| formula | system | theory | remark | result |
|---|---|---|---|---|
| Ru(0001), with a quarter layer of O in hcp hollows (2×2) | reaction MoO2Cl2 → MoO2Cl* + Cl* at a full inhibitor layer of aniline (bound by aniline → C6H6N* + ½ H2; 4.0 per nm²), less one molecule per cell,, 1.76 nm² cell | r²SCAN+rVV10 | not checked against measurements | final-state energy with products adsorbed, relative to reactants at infinite separation -2.88 eV |
| clean, unfunctionalized surface of amorphous Al2O3 | reaction Mo(PhEt)2 → Mo(PhEt)* + PhEt (Mo(PhEt)2 = bis(ethylbenzene)molybdenum), 1.11 nm² supercell | HSE06-D3(BJ)//r²SCAN+rVV10 | not checked against measurements; one patch of a glass that a learned potential made | ΔE, separated reactants → separated products -0.08 eV |
| (101)-oriented α-cristobalite SiO2 capped with 4.9 Cl atoms per nm² of surface | reaction RuCp2 → Ru(C5H5)* + C5H5* (opening one of the surface's Si-O bonds; RuCp2 = bis(cyclopentadienyl)ruthenium), 1.63 nm² supercell | r²SCAN+rVV10 | not checked against measurements; other bonds change too | final-state energy with products adsorbed, relative to reactants at infinite separation 5.30 eV |
| 2×1-reconstructed Si(100) with both atoms of each dimer terminated by one H apiece | reaction MoO2(acac)2 → MoC10H14O5* + O* (MoO2(acac)2 = bis(acetylacetonato)dioxomolybdenum), 2.36 nm² supercell | rev-vdW-DF2//r²SCAN+rVV10 | not checked against measurements; other bonds change too | final-state energy with products adsorbed, relative to reactants at infinite separation -1.45 eV |
| hydroxylated wurtzite ZnO(0001), with 5.6 bridging OH per nm² | reaction Hf(NMe2)4 → Hf(NMe2)3* + NMe2* (Hf(NMe2)4 = tetrakis(dimethylamido)hafnium) at a full inhibitor layer of (dimethylamino)trimethylsilane (bound by SiMe3(NMe2) + H* → SiC3H9* + C2H7N; 2.8 per nm²), 1.44 nm² cell | rev-vdW-DF2//r²SCAN+rVV10 | not checked against measurements; in the adsorbed product the ligand only bridges to the surface; the polar slab has an unscreened field | final-state energy with products adsorbed, relative to reactants at infinite separation 1.35 eV |
| bare W(110) | reaction Y(MeCp)3 → C18H20Y* + H* (by C-H scission; Y(MeCp)3 = tris(methylcyclopentadienyl)yttrium) at a full inhibitor layer of aniline (bound by aniline → C6H6N* + ½ H2; 2.7 per nm²), less one molecule per cell,, 1.48 nm² cell | r²SCAN+rVV10 | not checked against measurements | final-state energy with products adsorbed, relative to reactants at infinite separation -1.95 eV |
| bare molybdenum(110) | reaction MoO2Cl2 → MoO2Cl2* (between the inhibitors) at a full inhibitor layer of butanethiol (bound by BuSH → C4H9S* + ½ H2; 5.9 per nm²), less one molecule per cell,, 1.54 nm² supercell | optB88-vdW//r²SCAN+rVV10 | not checked against measurements | final-state energy with products adsorbed, relative to reactants at infinite separation -3.17 eV |
| bare TiN(100) | reaction [C6H6N]* + InMe3 → Me* + [C6H6N]InMe2 (InMe3 = trimethylindium) at a full inhibitor layer of aniline (bound by aniline → C6H6N* + ½ H2; 4.5 per nm²), 1.78 nm² cell | rev-vdW-DF2//r²SCAN+rVV10 | not checked against measurements | ΔE, separated reactants → separated products 1.80 eV |
| bare cubic TaN(100), distorted | reaction hexyne → C6H10* (in which its C bonds to the surface's N; hexyne = 3-hexyne), 1.54 nm² cell | RPBE//r²SCAN+rVV10 | not checked against measurements; a structure isn't fully relaxed; its electronic state is in doubt; the ideal slab's distortion is peculiar to this cell | reaction energy to the adsorbed products relative to the separated reactants (annealed surface) -0.37 eV |
| aminated monoclinic HfO2(001), with 3.8 bridging NH2 and 3.8 bridging OH per nm² | reaction [C6H6N]* + MoO2Cl2 → Cl* + [C6H6N]MoO2Cl at a full inhibitor layer of aniline (bound by aniline + NH2* → C6H6N* + NH3; 3.8 per nm²), less one molecule per cell,, 1.06 nm² cell | HSE06-D3(BJ)//r²SCAN+rVV10 | not checked against measurements; the slab has a lower form | ΔE, separated reactants → separated products 0.58 eV |
| non-crystalline InGaZnO4 with 6.9 surface OH groups per square nanometer | reaction Hf(NEtMe)4 → Hf(NEtMe)3* + NEtMe* (Hf(NEtMe)4 = tetrakis(ethylmethylamido)hafnium), 2.33 nm² supercell | HSE06-D3(BJ)//r²SCAN+rVV10 | not checked against measurements; one patch of a glass that a learned potential made; the slab has a lower form | final-state energy with products adsorbed, relative to reactants at infinite separation -1.76 eV |
| amorphous MoO3 with 4.1 OH per nm² (a model of molybdenum's native oxide) | reaction [C4H10O3P]* + Ru(tmm)(CO)3 → [C4H10O3P]Ru(tmm)(CO)2* + CO (Ru(tmm)(CO)3 = tricarbonyl(trimethylenemethane)ruthenium) at a full inhibitor layer of butylphosphonic acid (bound by BuPO3H2 + OH* → PC4H10O3* + H2O; 3.4 per nm²), 1.46 nm² cell | optB88-vdW//r²SCAN+rVV10 | not checked against measurements; one patch of a glass that a learned potential made | final-state energy with products adsorbed, relative to reactants at infinite separation 0.74 eV; ΔE, separated reactants → separated products 0.93 eV |
| bare copper(111) | reaction C4H7O2* → C4H7O* + O* at a full inhibitor layer of butanoic acid (bound by nPrCOOH → C4H7O2* + ½ H2; 6.1 per nm²), 1.48 nm² supercell | r²SCAN+rVV10 | this method missed its lab check on layers' densities and losses; the products may lie far above their lowest places | ΔEr (products adsorbed on the surface) 1.77 eV |
| amorphous WO3 with 4.1 OH per nm² (a model of tungsten's native oxide) | reaction O-H* + MoO2Cl2 → O-MoO2Cl* + HCl at a full inhibitor layer of 3-hexyne (bound by hexyne + H* → C6H11*; 2.7 per nm²), less one molecule per cell,, 1.46 nm² cell | rev-vdW-DF2//r²SCAN+rVV10 | not checked against measurements; one patch of a glass that a learned potential made | final-state energy with products adsorbed, relative to reactants at infinite separation 0.02 eV; ΔE, separated reactants → separated products 0.32 eV |
| bare Ta(110) | reaction Ru(tmm)(CO)3 → C7H5O3Ru* + H* (by C-H scission; Ru(tmm)(CO)3 = tricarbonyl(trimethylenemethane)ruthenium), 1.23 nm² cell | r²SCAN+rVV10 | not checked against measurements | final-state energy with products adsorbed, relative to reactants at infinite separation -9.00 eV |
| bare cobalt(0001) | reaction C5H14NSi* → CH3* + C4H11NSi* at a full inhibitor layer of (dimethylamino)trimethylsilane (bound by SiMe3(NMe2) → SiC5H14N* + ½ H2; 2.0 per nm²), 1.47 nm² supercell | rev-vdW-DF2//r²SCAN+rVV10 | r2SCAN+rVV10 missed its lab check on layers' densities and losses; the products may lie far above their lowest places | ΔEr (products adsorbed on the surface) 0.13 eV |
| clean tungsten-terminated WC(0001) | reaction Ru(dmbd)(CO)3 → C9H9O3Ru* + H* (by C-H scission; Ru(dmbd)(CO)3 = tricarbonyl(2,3-dimethylbutadiene)ruthenium), 0.88 nm² supercell | rev-vdW-DF2//r²SCAN+rVV10 | not checked against measurements | reaction energy to the adsorbed products relative to the separated reactants (annealed surface) -5.96 eV |
| clean NiSi(010) (Pnma setting, b the shortest axis) | reaction Ru(EtCp)2 → Ru(EtCp)* + EtCp* (Ru(EtCp)2 = bis(ethylcyclopentadienyl)ruthenium) at a full inhibitor layer of aniline (bound by aniline → C6H6N* + H*; 2.7 per nm²), less one molecule per cell,, 1.13 nm² supercell | optB88-vdW//r²SCAN+rVV10 | not checked against measurements; the slab has a lower form | final-state energy with products adsorbed, relative to reactants at infinite separation -1.73 eV |
| amorphous Si3N4 with 4.3 NH2 and 4.3 NH per nm², carrying the product of N-H* + Ru(cymene)(chd) → N-Ru(cymene)(chd·H)* | reaction Ru(cymene)(chd·H)* + H2 → RuH(cymene)* + chd·H2, 1.16 nm² supercell | r²SCAN+rVV10 | not checked against measurements; its edge-sharing tetrahedra may be unusually reactive; one patch of a glass that a learned potential made; the reference surface relaxed to a lower form; the slab has a lower form; the surface rearranged as it relaxed | ΔE, separated reactants → separated products 1.19 eV |
| bare NiAl(110) | reaction Hf(NMe2)4 → Hf(NMe2)3* + NMe2* (Hf(NMe2)4 = tetrakis(dimethylamido)hafnium) at a full inhibitor layer of butanethiol (bound by BuSH → C4H9S* + ½ H2; 6.5 per nm²), less one molecule per cell,, 0.92 nm² cell | rev-vdW-DF2//r²SCAN+rVV10 | not checked against measurements; a product has no bond to the surface, and might desorb; a surface atom is drawn up, over an unknown barrier; includes a rearrangement of the surface; the inhibitors move aside, over an unknown barrier; the reference layer relaxed to a lower form | final-state energy with products adsorbed, relative to reactants at infinite separation 1.39 eV |
| hydroxylated monoclinic ZrO2(-111), with 4.5 bridging OH per nm² | reaction Ru(C6H6)(chd) → Ru(C6H6)* + chd (Ru(C6H6)(chd) = (benzene)(1,3-cyclohexadiene)ruthenium), 1.33 nm² cell | r²SCAN+rVV10 | not checked against measurements | final-state energy with products adsorbed, relative to reactants at infinite separation 0.57 eV; ΔE, separated reactants → separated products 1.23 eV; ΔEr for non-interacting reactants going to non-interacting products, with the surface annealed 1.02 eV; product desorption energy 0.67 eV |
| OH-terminated disordered RuO2 layer on Ru(0001) at 3.8 OH/nm², modelling native ruthenium oxide | reaction MoCl5 → MoCl4* + Cl* at a full inhibitor layer of aniline (bound by aniline + OH* → C6H6N* + H2O; 3.8 per nm²), less one molecule per cell,, 1.57 nm² supercell | rev-vdW-DF2//r²SCAN+rVV10 | not checked against measurements; its electronic state is in doubt; one patch of a glass that a learned potential made | final-state energy with products adsorbed, relative to reactants at infinite separation -2.51 eV |
| wurtzite-type CoO(0001) surface with a bridging OH coverage of 5.7 nm⁻² (model of the native oxide of Co) | reaction O-H* + Si(nPr)(OMe)3 → O-Si(nPr)(OMe)2* + MeOH (Si(nPr)(OMe)3 = trimethoxy(propyl)silane), 1.40 nm² supercell | r²SCAN+rVV10 | not checked against measurements | final-state energy with products adsorbed, relative to reactants at infinite separation -1.65 eV; ΔE, separated reactants → separated products -0.90 eV; product desorption energy 0.75 eV |
| bare iridium(111) | reaction [C4H9S]* + MoO2Cl2 → Cl* + [C4H9S]MoO2Cl at a full inhibitor layer of butanethiol (bound by BuSH → C4H9S* + ½ H2; 5.7 per nm²), 1.59 nm² supercell | rev-vdW-DF2//r²SCAN+rVV10 | not checked against measurements | ΔE, separated reactants → separated products 2.32 eV |